BEEF-vdW gives Zr3NiGe2Si2 [#25] (at 20 GPa) a density of states within about 0.2 eV of the Fermi energy of 0.387 states/eV per atom. HSE06 gives Ba2PtCuAl4 [#38] an E_form of -0.58 eV per atom.